First-principles data

Q: What does r²SCAN give for neutral O at an interstitial site (O(i)) in Y2BiTe [R-3m] (simulation box of 28 atoms)?
A: The maximum host-atom displacement is 0.424 angstrom.

Q: What does r²SCAN give for neutral O at an interstitial site (O(i)) in Y2Zn5Si [P2_1/m] (simulation box of 32 atoms)?
A: The maximum host-atom displacement is 0.358 angstrom.

Q: What does r²SCAN give for neutral H at an interstitial site (H(i)) in Ba3Se2Po [P-3m1] (simulation box of 24 atoms)?
A: The maximum host-atom displacement is 0.083 angstrom.

Q: What does r²SCAN give for a neutral vacant Al site (Va(Al)) (site 3 of 5) in GaAl5N4P2 [Cm] (simulation box of 24 atoms)?
A: The maximum host-atom displacement is 0.664 angstrom.

Q: What does r²SCAN give for neutral H at an interstitial site (H(i)) in Hf3Co2Ni2Si5 [Pmm2] (simulation box of 24 atoms)?
A: The maximum host-atom displacement is 0.072 angstrom.

Task: estimate the HSE result for a neutral vacant O site (Va(O)) (4-fold site) in Na4MoN2O2 [P-1] (simulation box of 36 atoms).
Answer: maximum host-atom displacement 0.130 angstrom

Q: What does r²SCAN give for a neutral vacant Ti site (Va(Ti)) (site 3 of 4) in ZrTi4NbN6 [P3m1] (simulation box of 48 atoms) (remark: doubtful: the cells may differ in a second way, such as a distortion that only some of them made, so their differences needn't come from the stated change)?
A: The maximum host-atom displacement is 0.125 angstrom.

Q: What does r2SCAN+D3(BJ) give for a neutral Se interstitial (Se(i)) in ordered InSe0.5S0.5 [P3m1] (simulation box of 36 atoms)?
A: The maximum host-atom displacement is 1.086 angstrom.